Calculated properties

reaction Zn(C2H5)2(g) + MoO2Cl2(g) → Mo(s) + ZnCl2(g) + C2H6(g) + 2 CO(g) + 2 H2(g) / rev-vdW-DF2 (remark: this method missed its lab check, putting depositions too far uphill) / electronic energy change of the reaction, ΔE: 2.19 eV / reaction free energy at 200 °C with each gas at 1 bar: -0.69 eV / reaction free energy at 300 °C with each gas at 1 bar: -1.20 eV / reaction free energy at 400 °C with each gas at 1 bar: -1.70 eV
reaction 1/2 [RuCl2(CO)3]2(g) + HCHO(g) → Ru(s) + 4 CO(g) + 2 HCl(g) / rev-vdW-DF2 (remark: this method missed its lab check, putting depositions too far uphill) / electronic energy change of the reaction, ΔE: 3.58 eV / reaction free energy at 200 °C with each gas at 1 bar: 0.13 eV / reaction free energy at 300 °C with each gas at 1 bar: -0.51 eV / reaction free energy at 400 °C with each gas at 1 bar: -1.15 eV